Computed values

* In-Ga-Zn oxide (amorphous, 1:2:1 metal atomic ratio), O atom (bonded to 2 In and 1 Ga at 1.87 to 2.17 Å), defect-free, quenched sample 7: DFT (r2SCAN) (remark: such values missed their lab check; a learned potential made the glass) ¹⁷O quadrupole coupling constant (C_Q) 5.96 MHz, asymmetry parameter η of the electric field gradient tensor 0.12
* amorphous indium zinc oxide with an atomic In:Zn ratio of 2:1, O atom (bonded to 4 In at 2.16 to 2.36 Å), defect-free, quenched sample 6: DFT (r2SCAN) (remark: such values missed their lab check; a learned potential made the glass) ¹⁷O quadrupole coupling constant (C_Q) -2.08 MHz, asymmetry parameter η of the electric field gradient tensor 0.30
* amorphous In-Ga-Zn oxide (In:Ga:Zn = 2:3:1), O atom (bonded to 1 In and 2 Ga; 3.21 Å from the defect) at an O vacancy with one H 3.0 Å away (charge -1; as H on metal; the missing O was bonded to 2 Ga and 1 Zn; the metals nearest to the vacant site are Zn at 1.8 Å, In at 2.0 Å, In at 2.5 Å, Ga at 3.3 Å and Ga at 3.5 Å): LAK on r2SCAN geometries (remark: such values missed their lab check; a learned potential made the glass; metals trap two of the electrons, and in HSE06 such forms are almost never as stable as charge +1; includes a lasting rearrangement of the glass) ¹⁷O quadrupole coupling constant (C_Q) 4.10 MHz
* amorphous indium gallium oxide with an atomic In:Ga ratio of 2:1, O atom (bonded to 2 In and 1 Ga at 1.85 to 2.12 Å), defect-free, quenched sample 5: DFT (r2SCAN) (remark: such values missed their lab check; a learned potential made the glass) ¹⁷O quadrupole coupling constant (C_Q) 5.56 MHz, asymmetry parameter η of the electric field gradient tensor 0.22
* In-Ga-Zn oxide (amorphous, 1:3:6 metal atomic ratio), O atom (bonded to 1 In and 3 Zn; 3.40 Å from the defect) at an O vacancy (charge 0; the missing O was bonded to 4 Zn; nearest metals Zn at 1.6 Å, Zn at 1.8 Å, Zn at 1.9 Å, Zn at 2.6 Å and Ga at 3.5 Å): LAK on r2SCAN geometries (remark: such values missed their lab check; a learned potential made the glass) ¹⁷O quadrupole coupling constant (C_Q) 1.64 MHz
* amorphous Ga2O3, O atom (bonded to 3 Ga; 2.81 Å from the defect) at an O vacancy holding one H (charge -1; as H on metal; the missing O was bonded to 3 Ga; nearest metals Ga at 1.9 Å, Ga at 1.9 Å, Ga at 2.0 Å, Ga at 2.6 Å and Ga at 3.2 Å): LAK on r2SCAN geometries (remark: such values missed their lab check; a learned potential made the glass; metals trap two of the electrons) ¹⁷O quadrupole coupling constant (C_Q) 4.89 MHz
* amorphous In-Ga-Zn oxide (In:Ga:Zn = 1:3:2), O atom (bonded to 2 Ga and 1 Zn; 3.27 Å from the defect) at interstitial H (charge -1; as a hydroxyl; nearest metals Ga at 2.5 Å, Zn at 2.5 Å, Zn at 2.6 Å, Ga at 2.7 Å and In at 2.9 Å): HSE06 on r2SCAN geometries (remark: such values missed their lab check; a learned potential made the glass; metals trap two of the electrons, and in HSE06 such forms are almost never as stable as charge +1; includes a lasting rearrangement of the glass; the sign means little, as η is near 1) ¹⁷O quadrupole coupling constant (C_Q) -2.49 MHz
* amorphous In-Zn oxide (In:Zn = 1:1), O atom (bonded to 2 In and 2 Zn; to 1 In and 3 Zn without the defect; 2.38 Å from the defect) at interstitial H (charge -1; as H on metal; nearest metals Zn at 1.6 Å, In at 2.0 Å, Zn at 2.4 Å, Zn at 2.7 Å and Zn at 3.1 Å): DFT (r2SCAN) (remark: such values missed their lab check; a learned potential made the glass; usually not the lowest form at this charge; includes a lasting rearrangement of the glass) ¹⁷O quadrupole coupling constant (C_Q) -2.47 MHz, asymmetry parameter η of the electric field gradient tensor 0.40
* amorphous Ga-Zn oxide (Ga:Zn = 2:1), O atom (bonded to 2 Ga and 2 Zn; 2.74 Å from the defect) at an O vacancy holding one H (charge -1; as H on metal; the missing O was bonded to 3 Ga; nearest metals Ga at 1.7 Å, Ga at 1.8 Å, Ga at 2.2 Å, Zn at 2.9 Å and Ga at 3.1 Å): DFT (r2SCAN) (remark: such values missed their lab check; a learned potential made the glass; metals trap two of the electrons) ¹⁷O quadrupole coupling constant (C_Q) 2.54 MHz, asymmetry parameter η of the electric field gradient tensor 0.70
* In-Ga-Zn oxide (amorphous, 2:1:3 metal atomic ratio), O atom (bonded to 3 In and 1 Zn; 2.77 Å from the defect) at an O vacancy (charge 0; the missing O was bonded to 2 In and 2 Zn; nearest metals Zn at 1.4 Å, In at 1.8 Å, Zn at 1.9 Å, In at 2.5 Å and In at 3.5 Å): LAK on r2SCAN geometries (remark: such values missed their lab check; a learned potential made the glass) ¹⁷O quadrupole coupling constant (C_Q) 2.92 MHz
* amorphous indium gallium oxide with an atomic In:Ga ratio of 1:2, O atom (bonded to 3 Ga; 2.81 Å from the defect) at an O vacancy with two H 3.5 and 4.1 Å away (charge 0; as two H on metals; the missing O was bonded to 1 In and 2 Ga; the metals nearest to the vacant site are Ga at 2.0 Å, In at 2.0 Å, Ga at 2.3 Å, In at 3.0 Å and In at 3.5 Å): DFT (r2SCAN) (remark: such values missed their lab check; a learned potential made the glass) ¹⁷O quadrupole coupling constant (C_Q) 6.42 MHz, asymmetry parameter η of the electric field gradient tensor 0.29
* amorphous In-Ga-Zn oxide (In:Ga:Zn = 1:1:2), O atom (bonded to 2 In and 1 Ga at 1.84 to 2.15 Å), defect-free, quenched sample 8: HSE06 on r2SCAN geometries (remark: such values missed their lab check; a learned potential made the glass) ¹⁷O quadrupole coupling constant (C_Q) 4.69 MHz
* In-Ga-Zn oxide (amorphous, 3:1:1 metal atomic ratio), O atom (bonded to 2 Ga and 1 Zn; 2.70 Å from the defect) at interstitial H (charge -1; as a hydroxyl; nearest metals Ga at 2.4 Å, Ga at 2.4 Å, In at 3.0 Å, In at 3.0 Å and Zn at 3.3 Å): DFT (r2SCAN) (remark: such values missed their lab check; a learned potential made the glass; metals trap two of the electrons, and in HSE06 such forms are almost never as stable as charge +1; includes a lasting rearrangement of the glass) ¹⁷O quadrupole coupling constant (C_Q) 5.76 MHz, asymmetry parameter η of the electric field gradient tensor 0.38
* amorphous In-Ga-Zn oxide (In:Ga:Zn = 4:1:1), O atom (bonded to 4 In at 2.10 to 2.62 Å), defect-free, quenched sample 6: DFT (r2SCAN) (remark: such values missed their lab check; a learned potential made the glass) ¹⁷O quadrupole coupling constant (C_Q) 1.85 MHz, asymmetry parameter η of the electric field gradient tensor 0.80
* In-Ga-Zn oxide (amorphous, 10:1:1 metal atomic ratio), O atom (bonded to 2 In and 1 Ga; to 3 In and 1 Ga without the defect; 3.09 Å from the defect) at interstitial H (charge -1; as a hydroxyl; nearest metals Ga at 2.7 Å, Zn at 2.7 Å, In at 2.8 Å, In at 3.0 Å and In at 3.2 Å): DFT (r2SCAN) (remark: such values missed their lab check; a learned potential made the glass; it may ionize in a larger cell; metals trap two of the electrons, and in HSE06 such forms are almost never as stable as charge +1; includes a lasting rearrangement of the glass) ¹⁷O quadrupole coupling constant (C_Q) 5.44 MHz, asymmetry parameter η of the electric field gradient tensor 0.43
* amorphous gallium zinc oxide with an atomic Ga:Zn ratio of 1:2, O atom (bonded to 1 Ga and 3 Zn; 3.96 Å from the defect) at interstitial H (charge +1; as a hydroxyl; nearest metals Ga at 2.4 Å, Zn at 2.4 Å, Zn at 2.5 Å, Zn at 2.9 Å and Zn at 3.0 Å): LAK on r2SCAN geometries (remark: such values missed their lab check; a learned potential made the glass; includes a lasting rearrangement of the glass; the sign means little, as η is near 1) ¹⁷O quadrupole coupling constant (C_Q) 2.71 MHz
* amorphous In-Zn oxide (In:Zn = 1:5), O atom (bonded to 4 Zn; 3.02 Å from the defect) at an O vacancy (charge 0; the missing O was bonded to 1 In and 3 Zn; nearest metals Zn at 1.7 Å, Zn at 1.9 Å, Zn at 2.0 Å, In at 2.6 Å and Zn at 3.1 Å): LAK on r2SCAN geometries (remark: such values missed their lab check; a learned potential made the glass; it may ionize in a larger cell) ¹⁷O quadrupole coupling constant (C_Q) 2.67 MHz
* amorphous indium gallium oxide with an atomic In:Ga ratio of 1:5, O atom (bonded to 1 In and 2 Ga; 2.94 Å from the defect) at an O vacancy holding one H (charge -1; as H on metal; the missing O was bonded to 1 In and 2 Ga; nearest metals Ga at 1.3 Å, Ga at 1.8 Å, In at 2.4 Å, Ga at 3.1 Å and Ga at 3.6 Å): LAK on r2SCAN geometries (remark: such values missed their lab check; a learned potential made the glass; the structure isn't a minimum in HSE06; it may ionize in a larger cell; metals trap two of the electrons, and in HSE06 such forms are almost never as stable as charge +1) ¹⁷O quadrupole coupling constant (C_Q) 4.68 MHz
* amorphous gallium zinc oxide with an atomic Ga:Zn ratio of 1:1, O atom (bonded to 2 Ga and 2 Zn; 3.20 Å from the defect) at an O vacancy holding two H (charge +2; as one H on metal and a hydroxyl; the missing O was bonded to 2 Ga and 1 Zn; nearest metals Ga at 1.7 Å, Ga at 1.9 Å, Zn at 2.3 Å, Zn at 2.7 Å and Ga at 3.4 Å): DFT (r2SCAN) (remark: such values missed their lab check; a learned potential made the glass) ¹⁷O quadrupole coupling constant (C_Q) -2.52 MHz, asymmetry parameter η of the electric field gradient tensor 0.69
* In-Ga-Zn oxide (amorphous, 1:4:1 metal atomic ratio), O atom (bonded to 1 In, 1 Ga and 2 Zn; 3.93 Å from the defect) at interstitial H (charge -1; as H on metal; nearest metals Ga at 1.6 Å, Ga at 1.8 Å, Zn at 2.8 Å, Ga at 3.1 Å and In at 3.2 Å): LAK on r2SCAN geometries (remark: such values missed their lab check; a learned potential made the glass; usually not the lowest form at this charge) ¹⁷O quadrupole coupling constant (C_Q) 3.16 MHz
* amorphous indium zinc oxide with an atomic In:Zn ratio of 1:3, O atom (bonded to 4 Zn; 3.72 Å from the defect) at interstitial H (charge +1; as a hydroxyl; nearest metals Zn at 2.3 Å, Zn at 2.4 Å, Zn at 2.5 Å, Zn at 2.8 Å and In at 3.3 Å): HSE06 on r2SCAN geometries (remark: such values missed their lab check; a learned potential made the glass; includes a lasting rearrangement of the glass) ¹⁷O quadrupole coupling constant (C_Q) -1.50 MHz
* In-Ga-Zn oxide (amorphous, 5:1:6 metal atomic ratio), O atom (bonded to 2 In and 2 Zn at 1.96 to 2.35 Å), defect-free, quenched sample 5: DFT (r2SCAN) (remark: such values missed their lab check; a learned potential made the glass) ¹⁷O quadrupole coupling constant (C_Q) 2.50 MHz, asymmetry parameter η of the electric field gradient tensor 0.55
* amorphous gallium zinc oxide with an atomic Ga:Zn ratio of 5:1, O atom (bonded to 3 Ga; 2.72 Å from the defect) at interstitial H (charge -1; as H on metal; nearest metals Zn at 1.7 Å, Ga at 1.7 Å, Zn at 2.8 Å, Ga at 3.1 Å and Ga at 3.1 Å): DFT (r2SCAN) (remark: such values missed their lab check; a learned potential made the glass; usually not the lowest form at this charge) ¹⁷O quadrupole coupling constant (C_Q) 5.44 MHz, asymmetry parameter η of the electric field gradient tensor 0.66
* In-Ga-Zn oxide (amorphous, 3:1:2 metal atomic ratio), O atom (bonded to 2 In and 1 Zn; to 3 In and 1 Zn without the defect; 1.53 Å from the defect) at interstitial H (charge +1; as a hydroxyl; nearest metals Ga at 2.3 Å, In at 2.7 Å, In at 2.7 Å, In at 2.9 Å and In at 2.9 Å): HSE06 on r2SCAN geometries (remark: such values missed their lab check; a learned potential made the glass; includes a lasting rearrangement of the glass) ¹⁷O quadrupole coupling constant (C_Q) 2.84 MHz
* amorphous indium gallium oxide with an atomic In:Ga ratio of 3:1, O atom (bonded to 3 In; 1.79 Å from the defect) at interstitial H (charge -1; as a hydroxyl; nearest metals In at 2.5 Å, In at 2.6 Å, In at 2.8 Å, In at 3.0 Å and In at 3.3 Å): DFT (r2SCAN) (remark: such values missed their lab check; a learned potential made the glass; it may ionize in a larger cell; metals trap two of the electrons, and in HSE06 such forms are almost never as stable as charge +1; the sign means little, as η is near 1) ¹⁷O quadrupole coupling constant (C_Q) -3.37 MHz, asymmetry parameter η of the electric field gradient tensor 0.97
* amorphous indium zinc oxide with an atomic In:Zn ratio of 1:2, O atom (bonded to 2 In and 1 Zn; 3.92 Å from the defect) at an O vacancy holding two H (charge +2; as one H on metal and a hydroxyl; the missing O was bonded to 1 In and 3 Zn; nearest metals Zn at 1.7 Å, In at 1.9 Å, Zn at 2.2 Å, Zn at 2.7 Å and In at 3.3 Å): DFT (r2SCAN) (remark: such values missed their lab check; a learned potential made the glass) ¹⁷O quadrupole coupling constant (C_Q) 4.30 MHz, asymmetry parameter η of the electric field gradient tensor 0.09
* In-Ga-Zn oxide (amorphous, 3:2:1 metal atomic ratio), O atom (bonded to 1 In, 1 Ga and 1 Zn; 3.40 Å from the defect) at interstitial H (charge +1; as a hydroxyl; nearest metals In at 2.3 Å, In at 2.5 Å, In at 2.6 Å, Zn at 2.7 Å and In at 2.8 Å): LAK on r2SCAN geometries (remark: such values missed their lab check; a learned potential made the glass) ¹⁷O quadrupole coupling constant (C_Q) 4.78 MHz
* amorphous In-Zn oxide (In:Zn = 5:1), O atom (bonded to 4 In at 2.10 to 2.35 Å), defect-free, quenched sample 6: HSE06 on r2SCAN geometries (remark: such values missed their lab check; a learned potential made the glass) ¹⁷O quadrupole coupling constant (C_Q) 1.59 MHz
* amorphous InGaZnO4, O atom (bonded to 2 In and 1 Zn; 3.67 Å from the defect) at an O vacancy with one H 4.0 Å away (charge -1; as H on metal; the missing O was bonded to 1 In, 1 Ga and 1 Zn; the metals nearest to the vacant site are Ga at 1.4 Å, In at 1.7 Å, Zn at 2.2 Å, Zn at 3.3 Å and In at 3.5 Å): HSE06 on r2SCAN geometries (remark: such values missed their lab check; a learned potential made the glass; metals trap two of the electrons, and in HSE06 such forms are almost never as stable as charge +1) ¹⁷O quadrupole coupling constant (C_Q) 4.82 MHz
* amorphous In-Ga-Zn oxide (In:Ga:Zn = 1:1:4), O atom (bonded to 1 In and 2 Ga; 3.86 Å from the defect) at interstitial H (charge +1; as a hydroxyl; nearest metals Zn at 2.3 Å, Ga at 2.4 Å, Zn at 2.5 Å, Ga at 2.6 Å and Zn at 3.1 Å): DFT (r2SCAN) (remark: such values missed their lab check; a learned potential made the glass; includes a lasting rearrangement of the glass) ¹⁷O quadrupole coupling constant (C_Q) 4.61 MHz, asymmetry parameter η of the electric field gradient tensor 0.22